Computed values

zinc blende GaAs, defect pair of an As-on-Ga antisite defect and a Mg atom occupying a Ga lattice site, global-minimum configuration found for each charge state by HSE => relaxation volume (charge +1, Fermi level at the valence band top) 11.3 Å³, relaxation volume (charge +1, Fermi level at the conduction band bottom) 30.0 Å³, slope of the formation energy with tensile biaxial strain in the (001) plane (charge +1, Fermi level at the valence band top, minimum over orientations) -64 meV/%, slope of the formation energy with tensile biaxial strain in the (001) plane (charge +1, Fermi level at the valence band top, maximum over orientations) -56 meV/%, slope of the formation energy with tensile strain under uniaxial stress along [110] (charge +1, Fermi level at the valence band top, minimum over orientations) -31 meV/%, slope of the formation energy with tensile strain under uniaxial stress along [110] (charge +1, Fermi level at the valence band top, maximum over orientations) -26 meV/%
amorphous Ga-Zn oxide (Ga:Zn = 1:2), O atom (bonded to 1 Ga and 3 Zn; 3.08 Å from the defect) at interstitial H (charge +1; as a hydroxyl; nearest metals Zn at 2.5 Å, Zn at 2.5 Å, Zn at 2.5 Å, Zn at 2.8 Å and Zn at 2.8 Å) by HSE06 on r2SCAN geometries (remark: such values missed their lab check; a learned potential made the glass) => quadrupole coupling C_Q of ¹⁷O -2.66 MHz
am-Ga2O3, Ga atom (bonded to 4 O; 2.46 Å from the defect) at an O vacancy holding two H (charge 0; as two H on metals; the missing O was bonded to 3 Ga; nearest metals Ga at 1.6 Å, Ga at 2.0 Å, Ga at 2.1 Å, Ga at 3.0 Å and Ga at 3.6 Å) by r²SCAN (remark: not checked against measurements; a learned potential made the glass; with the core hole its sign may differ) => initial-state Ga 1s binding-energy shift (relative to its element's mean in the defect-free film) 0.24 eV, initial-state Ga 1s binding-energy shift (relative to the same atom without the defect) 0.00 eV
amorphous indium gallium oxide with an atomic In:Ga ratio of 3:1, O atom (neighbours Ga at 1.93 Å (which has 4 O), In at 2.13 Å (5 O), In at 2.27 Å (6 O), In at 2.29 Å (6 O)), melt-quench model no. 5, without defects, 1 eV smearing, energy calibration from the experimental ZnO peak position by LAK with a full core hole on r2SCAN geometries (remark: not checked against measurements; a learned potential made the glass) => peak cross-section of the O K-edge absorption (1st of 2 peaks) 1.07 Mb, peak cross-section of the O K-edge absorption (2nd of 2 peaks) 0.92 Mb
wurtzite AlN (P63mc), Mg on Al's site next to S on N's site, charge +1, spin 1/2, about Cs symmetry, nucleus: N with 3 Al at 1.90 to 1.96 Å and 1 Mg at 2.12 Å, with the most spin by r2SCAN on HSE06 geometries => quadrupole coupling eQVzz/h of ¹⁴N 4.56 MHz, net spin on the atom (in its Voronoi cell) 0.617 electrons
an O vacancy holding one H in amorphous SnO2, charge -1, with H bonded to Sn at 1.80 Å, and 2.54 Å from the nearest O by r²SCAN (remark: a learned potential made the glass; this method's wavenumbers just missed their lab check) => highest harmonic wavenumber of H 1489 cm-1, Bader charge of H -0.45 e
clean (110) surface of molybdenum, surface Mo atom (bonded to 10 Mo, and to F and Si of the adsorbate; level with the adsorbate-free surface's top heavy atom) beside intact adsorbed SiF2, surface coverage 0.89 nm⁻² by RPBE ΔSCF on r2SCAN+rVV10 geometries (remark: its lab check passed, but had no case like this) => core-level Mo 3d5/2 binding energy (from the Fermi level, calibrated to one measured line) 227.78 eV, core-level Mo 3d5/2 binding-energy shift (relative to the substrate's own line) -0.11 eV
C at an interstitial site near the interface between (0001)-oriented 4H-SiC and its Al2O3 overlayer, 2.8 Å into the amorphous Al2O3 from interface 1, the Si face, (0001), of 4H-SiC against Al2O3, bonded to 1 Al + 2 O at charge +2, bonded to 2 Al + 1 H + 1 O at charge -2, Fermi level at the VBM of 4H-SiC, against graphite by HISS (remark: one site in one model; its depth differs with its charge; not checked against measurements) => formation energy (charge +2) 1.35 eV